crystal	space group	case	method	remark	result
amorphous In-Ga oxide (In:Ga = 1:1)	-	O atom (bonded to 2 In and 2 Ga; to 2 In and 1 Ga without the defect; 3.97 Å from the defect) at an O vacancy holding one H (charge -1; as H on metal; the missing O was bonded to 1 In and 2 Ga; nearest metals Ga at 1.7 Å, In at 2.0 Å, Ga at 3.0 Å, Ga at 3.5 Å and Ga at 3.5 Å)	LAK on r²SCAN geometries	such values missed their lab check; a learned potential made the glass; it may ionize in a larger cell; metals trap two of the electrons, and in HSE06 such forms are almost never as stable as charge +1; includes a lasting rearrangement of the glass	nuclear quadrupole coupling constant C_Q of ¹⁷O 2.03 MHz
the aqueous cleavage of the Ge-N bond of GeF3-NHGe(OH)3 (a cluster model of the oxidised surface of a nitride of Ge) by OH⁻	-	3 further explicit waters, etchant at 1 mol/L, associative path	ωB97M-V/SMD//B3LYP-D4	this method missed its lab check; no saddle was found, so a constrained structure stands in for it	relative Gibbs energy of TS1 (Ge-O formation, 25 °C, separated reactants taken as zero) -3.1 kJ/mol
amorphous In-Zn oxide (In:Zn = 1:5)	-	Zn atom (bonded to 4 O; 2.37 Å from the defect) at interstitial H (charge +1; as a hydroxyl; nearest metals Zn at 2.4 Å, Zn at 2.4 Å, Zn at 2.6 Å, Zn at 2.6 Å and In at 2.7 Å)	DFT (r2SCAN)	not checked against measurements; a learned potential made the glass; without the cell's charged background, about 0.2 eV higher per unit of positive charge; with the core hole its sign may differ	initial-state zinc 1s core-electron binding energy minus its mean value in the film without defects -0.10 eV; Zn 1s BE shift (initial state only, same atom, defective minus pristine) 0.15 eV
hexagonal La₂O₃	P3̄m1	substitutional Sb on the La site (Sb(La)), net spin 0 μB at charge +2 and 1 μB at charge +1, in a metastable form at charge +2	DD-r²SCAN	one charge is never the lowest (negative U); the host also self-traps holes; such values missed their lab check	photon energy of vertical emission on hole capture at charge +1, if radiative 0.91 eV; vertical photoionization energy for hole emission from charge state +2 4.10 eV
SiO₂ (amorphous, surface OH: 4.1 nm⁻²)	-	band of the Hf-O stretch of OH bonded to Hf (mixed with the motion of the slab's own bonds; the higher in wavenumber of 2 such; one mode per cell) at the reacting site before the step O-H* + O-Hf(OH)3* → (O)2Hf(OH)2* + H2O (earlier: HfCl4 binds at O-H and loses Cl as HCl, then H2O replaces the grafted group's Cl with OH, releasing HCl (three times)), 1.5 nm² cell	r²SCAN+rVV10	not checked against measurements; one small patch, and a learned potential made the glass; less sure, as it couples to atoms that were held	IR intensity per cell with the field normal to the surface 210 km/mol
a shorted capacitor of polar (Pca21) HfO2 (001) between Ti-ended TiN(111) electrodes	-	8 cation planes thick, rock-salt TiN strained to fit the film, abrupt single-domain model, polarization counted from cubic fluorite, with 1/2 O added and 1/2 H added for each outermost cation at its top interface, polarized away from the top interface	r²SCAN+rVV10	not checked against measurements	zero-field out-of-plane polarisation of the structure at the film centre, referenced to the cubic fluorite phase 55.5 μC cm⁻²; electric displacement field at the center of the film 55.9 μC cm⁻²; out-of-plane strain at the film center relative to bulk with the same in-plane lattice parameters -0.1 %; average out-of-plane polar displacement of cations relative to anions in the bulk 0.29 Å
bare (110)-oriented NiAl surface	-	ordered monolayer of the alkyne C20H38 (R-C≡CH → RCC* + ½ H2, R = octadecyl), 4.33 molecules per nm², 1 per cell	r²SCAN+rVV10 on rev-vdW-DF2 geometries	this kind of calculation missed its lab check; such changes were mostly too negative	work function difference (coated minus uncoated) -1.50 eV
single Co adatom on the Ru(0001) surface whose outermost layer is one-quarter Cr	-	-	r²SCAN+rVV10	this method missed its lab check on metal adatoms; the added element's arrangement is assumed	Ead, free-atom reference (negative for exothermic adsorption) -4.130 eV
WN	Pm3̄m	V_N–O complex, O next to 4 W	DFT (r2SCAN)	-	energy quantum of the softest of the three localised oxygen vibrations with the host held fixed 44 meV; second-lowest of the three local vibrational mode energies of O (host atoms fixed) 64 meV; highest O vibrational frequency ħω in the rigid-lattice approximation 64 meV
amorphous Y2Si2O7	-	one He atom, at one cell's bottleneck, in a ring of 3 Y and 3 O atoms, centred 1.88 Å from the nearest atom of the undisturbed glass, closest contact He to O 2.09 Å	rev-vdW-DF2 on r²SCAN+rVV10 geometries	not checked against measurements; a learned potential made the glass; bonds of the glass change	activation energy of permeability (peak of the lowest-barrier path across the glass, gas-phase reference) 1.32 eV; diffusion activation energy ED (maximum along the most favourable pathway through the glass, measured from the most stable site) 1.25 eV
(2×1) Ge(100) with one hydrogen atom chemisorbed on each atom of the surface dimers	-	etch step (*Ge)2(*GeH)GeH + F2(g) → (*Ge)(*GeH)GeHF + *GeF (F2 breaking the Ge-Ge back bond), 1.28 nm² cell	HSE06-D3(BJ)//r²SCAN+rVV10	not checked against measurements	reaction energy from separated reactants to product -5.30 eV
gas-phase TS for protolytic formation of Si(NH₂)₄ from SiBr(NH₂)₃ and NH₃ with release of HBr	-	singlet path, step 1 of 2	ωB97X-D3(BJ)	-	d(H–Br) for the bond formed by the reaction 2.59 Å; bond order (Mayer) of the H–Br bond formed on going from reactants to products 0.03